Formula; Functional; Remark; Result
gas-phase reaction Ni(MeCp)2 + HF → Ni(MeCp)F + MeCpH; r2SCAN-D4//PBE0-D3(BJ); not checked against measurements; molar enthalpy of reaction, Δ_rH_m, at 298 K 62.1 kJ mol⁻¹
the gas-phase addition RuO4 + BH3 → RuH(O)3(BH2O); CCSD(T)//ωB97X-D3(BJ); "not checked against measurements; a species has a lower, rearranged form"; H(products) − H(reactants) at 298 K -70.4 kJ mol⁻¹
gas-phase conversion of MoO2Cl2 to MoO2(HCOO)Cl via protonolysis by HCOOH with release of HCl; CCSD(T)//ωB97X-D3(BJ); the same calculation in ωB97M-V missed its lab check on transition metals' reaction enthalpies; H(products) − H(reactants) at 298 K 14.2 kJ mol⁻¹
gas-phase silylation Al(CH3CH(CH3)O)(CH3)2 + SiH4 → Al(CH3CH(CH3)O)(SiH3)(CH3) + CH4; PW6B95-D3(BJ)//ωB97X-D3(BJ); not checked against measurements; H(products) − H(reactants) at 298 K -8.5 kJ mol⁻¹
the gas-phase reaction Zr(NiPr2)4 → ZrH(NiPr2)3 + iPrN=CMe2; r2SCAN-D4//PBE0-D3(BJ); not checked against measurements; molar enthalpy of reaction, Δ_rH_m, at 298 K 122.1 kJ mol⁻¹
the gas-phase reaction Ba(OMe)2 → BaH(OMe) + HCHO; r2SCAN-D4//PBE0-D3(BJ); not checked against measurements; molar enthalpy of reaction, Δ_rH_m, at 298 K 259.9 kJ mol⁻¹
gas-phase reaction SiH3CH3 → CH3 + SiH3; r2SCAN+rVV10//PBE0-D3(BJ); not checked against measurements; 298 K enthalpy of reaction 343.0 kJ mol⁻¹
gas-phase reaction SiH(CH3)3 → Si(CH3)3 + H; ωB97M-V//PBE0-D3(BJ); not checked against measurements; 298 K enthalpy of reaction 399.4 kJ mol⁻¹